We ran r2SCAN meta-GGA on Ag₄Pd₅Pt (P4/mmm, tetragonal) and found that its reflectivity (450 nm) is 53 %, its reflectivity (550 nm) is 60 %, its reflectivity (633 nm) is 64 % and its reflectivity (650 nm) is 65 %. We ran r2SCAN meta-GGA on Ag₂LaZn₃ (P6/mmm, hexagonal) and found that its reflectivity (450 nm) is 57 %, its reflectivity (550 nm) is 65 %, its reflectivity (633 nm) is 60 % and its reflectivity (650 nm) is 60 %. We ran r2SCAN+rVV10 on La₄RuSSe₂ (P2/m, monoclinic) and found that its reflectivity (450 nm) is 35 %, its reflectivity (550 nm) is 34 %, its reflectivity (633 nm) is 31 % and its reflectivity (650 nm) is 32 %. When CuHfSi (P4/nmm, tetragonal) is calculated with r2SCAN meta-GGA, the reflectivity (450 nm) is 44 %, the reflectivity (550 nm) is 45 %, the reflectivity (633 nm) is 45 % and the reflectivity (650 nm) is 44 %. When Ag₂Au₄Zn₃ (C2/m, monoclinic) is calculated with r2SCAN meta-GGA, the reflectivity (450 nm) is 63 %, the reflectivity (550 nm) is 74 %, the reflectivity (633 nm) is 83 % and the reflectivity (650 nm) is 84 %. When Sr4Ni3Bi8 (P-4m2) is calculated with r2SCAN+rVV10, the reflectivity (450 nm) is 43 %, the reflectivity (550 nm) is 53 %, the reflectivity (633 nm) is 59 % and the reflectivity (650 nm) is 61 %. We ran r2SCAN meta-GGA on Al₂CuPd (P4/mmm, tetragonal) and found that its reflectivity (450 nm) is 57 %, its reflectivity (550 nm) is 55 %, its reflectivity (633 nm) is 51 % and its reflectivity (650 nm) is 50 %. When AuSc₂Y (Immm, orthorhombic) is calculated with r2SCAN meta-GGA, the reflectivity (450 nm) is 48 %, the reflectivity (550 nm) is 55 %, the reflectivity (633 nm) is 50 % and the reflectivity (650 nm) is 50 %. We ran r2SCAN meta-GGA on LaCo2Al9 (I41/amd) and found that its reflectivity (450 nm) is 55 %, its reflectivity (550 nm) is 59 %, its reflectivity (633 nm) is 60 % and its reflectivity (650 nm) is 60 %. We ran r2SCAN meta-GGA on AuHf₄In (P4/mmm, tetragonal) and found that its reflectivity (450 nm) is 53 %, its reflectivity (550 nm) is 55 %, its reflectivity (633 nm) is 54 % and its reflectivity (650 nm) is 53 %. We ran r2SCAN meta-GGA on YScNi2Al (Imm2) and found that its reflectivity (450 nm) is 49 %, its reflectivity (550 nm) is 51 %, its reflectivity (633 nm) is 52 % and its reflectivity (650 nm) is 54 %. We ran r2SCAN meta-GGA on Au₃Ba₂Ga₄Si (P-4m2, tetragonal) and found that its reflectivity (450 nm) is 52 %, its reflectivity (550 nm) is 57 %, its reflectivity (633 nm) is 60 % and its reflectivity (650 nm) is 60 %. When Au₃Mg (I4/mmm, tetragonal) is calculated with r2SCAN meta-GGA, the reflectivity (450 nm) is 56 %, the reflectivity (550 nm) is 67 %, the reflectivity (633 nm) is 78 % and the reflectivity (650 nm) is 79 %. We ran r2SCAN meta-GGA on CaGe₂Ir₂ (I4/mmm, tetragonal) and found that its reflectivity (450 nm) is 35 %, its reflectivity (550 nm) is 44 %, its reflectivity (633 nm) is 45 % and its reflectivity (650 nm) is 47 %. When Nb₂Ta₅W₅ (C2/m, monoclinic) is calculated with r2SCAN meta-GGA, the reflectivity (450 nm) is 51 %, the reflectivity (550 nm) is 54 %, the reflectivity (633 nm) is 56 % and the reflectivity (650 nm) is 56 %. We ran r2SCAN+rVV10 on Bi₃CaPd₂ (Pmc2₁, orthorhombic) and found that its reflectivity (450 nm) is 53 %, its reflectivity (550 nm) is 58 %, its reflectivity (633 nm) is 62 % and its reflectivity (650 nm) is 62 %.